{"compound": "dissociation of adsorbed CH₃C(CH)OH into adsorbed CH₃C(CH)O and H on Ru(10-15)", "method": "harmonic transition-state theory on r2SCAN+rVV10//rev-vdW-DF2", "remark": "the same calculation in rev-vdW-DF2 missed its lab check on barriers", "200 °C forward rate constant, log10(k/s⁻¹)": 9.4, "300 °C forward rate constant, log10(k/s⁻¹)": 10.1, "400 °C forward rate constant, log10(k/s⁻¹)": 10.6, "log10 of the backward rate constant in site⁻¹ s⁻¹ at 300 °C and unit coverages": 2.0}